DFT results

Crystal  Symmetry  System  Theory  Remark  Excess energy over the bulk crystal (0 K) [eV/atom]  Excess energy per nominal surface area (0 K) [J/m²]
tantalum monoarsenide (TaAs)  I41md  free-standing 2.93 nm thick (001) film, 20 atomic layers, unlike faces with the top one Ta-terminated  PBEsol on rescaled r2SCAN geometries  not checked against measurements  0.175  2.39
ruthenium monoaluminide (RuAl)  Pm-3m  free-standing 4.01 nm thick (110) film, 19 atomic layers  RPBE on rescaled r2SCAN geometries  not checked against measurements  0.088  2.07